elementary step SiF2N(CH3)2* → SiFN(CH3)2* + F* on the Si-terminated ZrSi2(021) surface, axes c < a < b by rev-vdW-DF2 → Si-F distance in the transition state (breaking bond) 2.48 Å, magnitude of the transition state's imaginary frequency (rigid slab) 146 cm-1, net Bader charge on the adsorbate in the transition state -0.76 e, zero-point correction to the forward barrier -0.04 eV